DFT results

HSE06 ΔSCF on r²SCAN+rVV10 geometries gives a surface Hf atom (bonded to 6 O, and to N of the adsorbate; 1.8 Å below the adsorbate-free surface's top heavy atom; one of 2 alike) beside the adsorbed product of the step O-H* + ZrCp(NMe2)3 → O-Zr(C5H5)(NMe2)2* + HNMe2 on monoclinic HfO2(-111) hydroxylated to 2.3 bridged and 2.3 terminal OH groups/nm² (adsorbed at an areal density of 0.76/nm²) (remark: its lab check passed, but had no case like this; its calibration, in a metal, may not carry over; the product may have lower forms; less sure for a transition metal in a compound) a core-level Hf 4f7/2 binding energy (from the vacuum level of the adsorbate-free surface, calibrated to one measured line) of 21.32 eV.